amorphous Ga-Zn oxide (Ga:Zn = 1:2), Ga atom (bonded to 4 O; 3.76 Å from the defect) at an O vacancy holding two H (charge 0; as two H on metals; the missing O was bonded to 4 Zn; nearest metals Zn at 1.6 Å, Zn at 1.8 Å, Zn at 2.3 Å, Zn at 2.6 Å and Zn at 3.4 Å) | r²SCAN (remark: such values missed their lab check; a learned potential made the glass) | ⁷¹Ga quadrupolar coupling constant C_Q 16.0 MHz | η (EFG) 0.45
Al(N(CH3)2)2(Me-amd) adsorbed on Al-terminated Ni2Al3(10-11), Me-amd: N,N'-dimethylacetamidinate | rev-vdW-DF2 (remark: this method missed its lab check on binding energies) | harmonic ΔG_ads at 200 °C, 10 Pa -1.33 eV | harmonic ΔG_ads at 300 °C, 10 Pa -0.94 eV | harmonic ΔG_ads at 400 °C, 10 Pa -0.56 eV
reaction Ru(acac)2(CO)2* → Ru(acac)2(CO)* + CO* on Al-terminated RuAl(100) precovered with 2.5 CH3 per nm², 1.61 nm² cell, acac: acetylacetonate | harmonic transition-state theory on optB88-vdW//rev-vdW-DF2 (remark: the same calculation in rev-vdW-DF2 missed its lab check on clean surfaces' barriers; may be too fast, as any rise to the separated fragments isn't counted) | lg(k_fwd/s⁻¹) at 200 °C 4.0 | lg(k_fwd/s⁻¹) at 300 °C 5.5 | lg(k_fwd/s⁻¹) at 400 °C 6.6
clean TiN(100) surface, one impact of a neutral 25 eV F atom, incident along the normal, aimed at a point 0.1 Å from the highest Ti atom, on a line that passes 0.10 Å from Ti 0.2 Å below the top and 0.10 Å from N 2.2 Å below the top, slab at 0 K, at the moment of the greatest force on the projectile | RPBE on r2SCAN geometries (remark: not checked against measurements; one trajectory, not a mean) | potential energy change ΔE_pot from the resting slab and far-off projectile 20.00 eV
m-ZrO₂, scandium atom occupying a zirconium lattice site (Sc_Zr), net spin moment: 2 μB for charge +1, 1 μB for charge 0, metastable defect configuration for charge 0 | DD-r2SCAN (remark: the same atoms are lower as another defect; such values missed their lab check) | vertical PL energy, conduction band electron captured by the defect at q = +1 3.90 eV
CoCp(CO)2 adsorbed on bare monoclinic HfO2(001), non-dissociative adsorption, θ = 0.95 nm⁻² | RPBE-D3//r2SCAN+rVV10 (remark: not checked against measurements; the surface is metastable, as it has a lower form; a bond of the surface opens) | binding energy to the surface (negative if bound) -0.93 eV
decomposition of adsorbed Pt(CH₃)₂(CO)₂ to adsorbed Pt(CH₃)(CO)₂ and adsorbed CH₃ on the Pt(111) surface | RPBE//rev-vdW-DF2 | E_TS − E_IS, with the adsorbed reactant as initial state 0.99 eV | E_TS relative to the gas-phase reactant -0.12 eV
beta-Ga2O3 (C2/m), Li on Ga's site next to a vacancy of O, charge +1, spin 1/2, on the Ga site with 4 O at a mean 1.84 Å and the O site with 3 Ga at a mean 1.91 Å, about C1 symmetry, nucleus: Li with 3 O at 1.76 to 1.87 Å, part of the defect, 1.87 Å from the atom with the most spin | DD-PBE0 on HSE06 geometries | a_iso(⁷Li) -4.02 MHz | lithium-7 axial hyperfine parameter (A∥ − a_iso)/2 3.25 MHz | ⁷Li quadrupolar coupling constant C_Q -0.42 MHz | integrated spin magnetization in the atom's Voronoi volume -0.003 electrons
addition reaction CrO₂Cl₂ + NH₃ → CrO(NH₂)(OH)Cl₂ in the gas phase | ωB97X-D3(BJ) (remark: spin-contaminated; hybrids probably favor this open-shell state too much) | new Cr–N bond length in the product 1.98 Å | Cr–N Mayer bond order in the product (new bond) 0.61
low quartz (SiO₂), carbon–zirconium complex (C_Si–Zr_Si), charge +1, spin 1/2, about C1 symmetry, nucleus: Si with 4 O at 1.60 to 1.68 Å, 1.68 Å from the atom with the most spin | PBEsol on HSE06 geometries (remark: the isotropic part lacks core polarization) | ²⁹Si a_iso 37.4 MHz | ²⁹Si dipolar hyperfine coupling T (A∥ = a_iso + 2T) -0.79 MHz
Si–H oxidation in SiH(GeH₃)₂–H (SiGe model cluster) by ClO⁻(aq), reactants plus 3 explicit H2O, etchant conc. 1 M, multistep oxidative route | ωB97M-V/SMD//B3LYP-D4 (remark: this method missed its lab check; the change with temperature is unreliable; only the oxidant's O transfer was searched, and its Cl transfer may be much faster) | Gibbs free energy barrier at 80 °C (largest rise from the reactants or any preceding minimum) 110.4 kJ/mol | base-10 logarithm of the per-bond Eyring rate in s⁻¹ at 80 °C and an etchant concentration of 1 mol L⁻¹ -3.5
reaction Ir(C2H4)2(acac)* → Ir(CH3C(O)CC(CH3)O)(C2H4)2* + H* on Ir(111) precovered with 7.4 Si per nm², 1.61 nm² cell, acac: acetylacetonate | harmonic transition-state theory on r2SCAN+rVV10//rev-vdW-DF2 (remark: the same calculation in rev-vdW-DF2 missed its lab check on clean surfaces' barriers; may be too fast, as any rise to the separated fragments isn't counted) | lg(k_fwd/s⁻¹) at 200 °C -0.3 | lg(k_fwd/s⁻¹) at 300 °C 1.9 | lg(k_fwd/s⁻¹) at 400 °C 3.6 | log10 γ at 300 °C, γ = reaction probability per gas-surface collision 0.0
wurtzite GaN (P63mc), Ir on Ga's site, charge +2, atom: Ga with 4 N at 1.92 to 2.02 Å, 3.2 Å from the defect | PBEsol ΔSCF on r2SCAN geometries (remark: such values missed their lab check, which had only other elements) | ΔBE(Ga 2p) vs. defect-free bulk 0.81 eV
amorphous Ga-Zn oxide (Ga:Zn = 5:1), Ga atom (bonded to 4 O; to 5 O without the defect; 2.32 Å from the defect) at an O vacancy (charge +2; the missing O was bonded to 3 Ga; nearest metals Ga at 2.3 Å, Ga at 2.3 Å, Ga at 2.9 Å, Ga at 3.0 Å and Zn at 3.3 Å) | LAK on r2SCAN geometries (remark: such values missed their lab check; a learned potential made the glass; includes a lasting rearrangement of the glass) | ⁷¹Ga quadrupolar coupling constant C_Q -23.3 MHz
hafnium zirconium oxide HfZrO₄ (Pc), lanthanum–tantalum complex (La_Hf–Ta_Hf), polar orthorhombic, layer-by-layer Hf/Zr ordering on (001), defect charge -2 | r²SCAN (remark: the ground state's spin is unsure) | Bader charge of one O atom 4.1 Å from the defect center -1.33 e | Bader charge of one Zr atom 4.7 Å from the defect center 2.65 e
GaAs (F-43m), Ge on Ga's site at the As core of the 30° Shockley partial, Burgers vector 1/6⟨112⟩, line along ⟨110⟩, glide plane (111), core structure: glide set, with its core atoms paired along the line, one defect per 16.0 Å of line | r²SCAN | shortest interatomic distance from Ge in the bulk crystal (charge state +1) 2.46 Å | Lowdin charge of Ge, bulk defect in charge state +1 0.25 e
a-In–Ga–Zn–O with cation ratio In:Ga:Zn = 3:1:1, In atom (neighbours O at 2.10, 2.21, 2.23, 2.35 and 2.40 Å; H at 1.81 Å; nearest metal Zn at 2.95 Å; 1.81 Å from the defect) at an O vacancy with one H 2.2 Å away (charge -1; as H on metal; the missing O was bonded to 2 In and 1 Zn; the metals nearest to the vacant site are In at 1.6 Å, Zn at 1.7 Å, In at 2.4 Å, Ga at 3.3 Å and In at 3.5 Å) | r²SCAN (remark: not checked against measurements; a learned potential made the glass; it may ionize in a larger cell; metals trap two of the electrons, and in HSE06 such forms are almost never as stable as charge +1; without the cell's charged background, about 0.2 eV higher per unit of positive charge; with the core hole its sign may differ) | ΔE_B(In 1s, initial state) with respect to the pristine-film In average 0.14 eV | In 1s binding energy shift in the initial-state approximation, relative to the same atom without the defect -0.14 eV
tantalum nitride Ta₂N (P3̄1m), interstitial argon (Arᵢ) diffusion | RPBE on rescaled r2SCAN geometries (remark: not checked against measurements; the lowest interstitial has a host atom off its site, which may take a high barrier to reach; in the undisturbed crystal it would dissolve less, bind to vacancies more strongly and perhaps move faster; the small cell strains the saddle, raising its energy) | energy barrier to diffusion parallel to the (001) plane uncorrected for zero-point vibrations 0.85 eV | E_m in the (001) plane (incl. r2SCAN ZPE) 0.84 eV
Ru(0001), with a full layer of H in fcc hollows, C atom (in C12H31MoN4, which has no bond to the surface; bonded to 3 H and C; one of 6 alike) of reacted Mo(NtBu)2(NMe2)2 (turned into C12H31MoN4 (with H from the slab, with no bond to the surface)), coverage 0.63 per nm² | PBEsol ΔSCF on r2SCAN+rVV10 geometries (remark: its lab check passed, but had no case like this; other products may be lower; the hole is probably overscreened in this small cell; a charge-transfer final state, so the main line may lie higher) | C 1s binding energy (referenced to the Fermi level, calibrated to one measured line) 285.84 eV
clean AlN(101̄0), C atom (bonded to 3 H and C; 2.5 Å above the adsorbate-free surface's top heavy atom) of intact adsorbed AlEt3, θ = 1.08 nm⁻² | HSE06 ΔSCF on r2SCAN+rVV10 geometries (remark: not checked against measurements; partly dissociated, with a bond stretched by over 18%; at best metastable, as a reacted form is lower) | ΔBE(C 1s) vs. C bonded to 3 H and C in AlEt3(g) -0.57 eV
an SnS-type monolayer of PbS, relaxed from a polar start | r2SCAN+rVV10 (remark: not checked against measurements; it has no polar well) | minimum bond length d(Pb–S) for Pb in 5-fold coordination 2.66 Å | maximum Pb-S distance for Pb with 5 neighbors 2.98 Å
lone tungsten atom on a free-standing one-layer 1H-TaS₂ membrane with one missing S atom in the top face | r2SCAN+rVV10 on rev-vdW-DF2 geometries (remark: this method missed its lab check; noisy, as this method makes the sheet falsely magnetic) | energy at the most stable site relative to an adatom on the pristine sheet -0.27 eV
In₂O₃ in the Ia-3 structure with 3.12% substitution of In by Nb (9.5×10²⁰ cm⁻³), neutral dopants periodically arranged on sites of symmetry 2 with 6-fold oxygen coordination, undoped lattice constants from r2SCAN, SOC omitted | HSE06 on r2SCAN geometries (remark: not checked against measurements; another form is close in energy, and other methods may prefer it) | Fermi energy above the conduction band edge for jellium doping of the pure host to the same electron density 1.783 eV
precursor complex in the gas-phase ligand metathesis of Ga(C₂H₅)(CH₃)₂ with Zn(C₂H₅)₂ giving Ga(C₂H₅)₂(CH₃) and Zn(C₂H₅)(CH₃), spin singlet | ωB97M-V//ωB97X-D3(BJ) (remark: not checked against measurements) | ΔH_298 with respect to the isolated reactants -29.9 kJ/mol
crystalline FeF₃ (R-3c), etch reaction FeF3(s) + 2 CH4(g) → FeF(CH3)2(g) + 2 HF(g) | ωB97M-V//r2SCAN+rVV10 (remark: only r2SCAN+rVV10 has a lab check's verdict) | ΔE_overall per atom removed 5.44 eV
MgZnO2 (Pmc21) with Ce on 6.25% of the Mg sites (1.3×10²¹ cm⁻³), ordered alloy, periodic array of neutral dopants, at the undoped r2SCAN lattice, no spin-orbit coupling | LAK on r2SCAN geometries (remark: not checked against measurements) | mean energy of the third-lowest majority-spin Ce f level in the conduction band (above the valence band edge) 5.68 eV | bottom of the third-lowest majority-spin Ce f level in the conduction band (above the valence band edge) 5.60 eV | top of the third-lowest majority-spin Ce f level in the conduction band (above the valence band edge) 5.89 eV | filling of the third-lowest majority-spin Ce f level in the conduction band 0.0 % | share on Ce of the third-lowest majority-spin Ce f level in the conduction band 81 %
bare Cu(100), ordered monolayer of the carboxylic acid C7H5F9O2 (R-COOH → RCOO* + ½ H2, R = 1H,1H,2H,2H-perfluorohexyl) | BEEF-vdW on rev-vdW-DF2 geometries (remark: not checked against measurements; a small difference, which magnifies errors) | differential reaction energy per molecule from 2.25 to 2.63 molecules/nm² (negative = favorable) -1.2 eV | differential reaction energy per molecule from 2.63 to 3.16 molecules/nm² (negative = favorable) -1.2 eV
the aqueous cleavage of the Si-O bond of Si(OSiH3)F2-OSiH3 (a cluster model of SiO2) by OH⁻, no further explicit waters, etchant at 1 mol/L, associative path | LC-ωPBE-D3(BJ)/SMD//B3LYP-D4 (remark: this method missed its lab check; the change with temperature is unreliable; with so few waters the barrier may be far off) | base-10 logarithm of the per-bond Eyring rate in s⁻¹ at 80 °C and an etchant concentration of 1 mol L⁻¹ 1.6
InAl7N8 (Cm), interstitial Si, an ordered alloy, with the pure elements as reservoirs | HSE06 (remark: a lower state may be missing; not checked against measurements) | formation energy at the VBM for charge state +2 1.14 eV | formation energy at the VBM for charge state 0 7.75 eV
(NH₂ + H)/Si(100)-(2×1) (one pair per dimer, all NH₂ on one side of the row), N atom (bonded to 3 Si of the surface) of reacted NF3 (split into N (on Si) and 3 × F (on Si)), θ = 0.85 nm⁻² | r2SCAN+rVV10 (remark: other products may be lower) | min. N-Si bond length (to surface) 1.73 Å | maximum bond length r_max(N–Si_surf) 1.77 Å | perpendicular height above the outermost heavy atom of the adsorbate-free substrate -1.4 Å
Langmuir–Hinshelwood step Co(tmeda)Cl₂* + SiI₃* → Co(tmeda)Cl* + SiClI₃* on Co/Si-terminated CoSi₂(110), tmeda: tetramethylethylenediamine | RPBE//rev-vdW-DF2 (remark: this method puts whole depositions too far uphill) | energy of reaction with all species adsorbed separately 0.11 eV
CH₃O(ads) on F-precovered Rh(111) with an F areal density of 9.9 × 10^14 cm⁻², slab cell with a surface area of 1.01 nm² | r2SCAN+rVV10//rev-vdW-DF2 (remark: the same calculation in rev-vdW-DF2 missed its lab check on clean surfaces; the slab's lower magnetic state isn't used) | E_form (ref. CH₄(g), H₂O(g), H₂(g)) 0.60 eV | weakening of adsorption relative to the clean surface (positive if weaker) -0.19 eV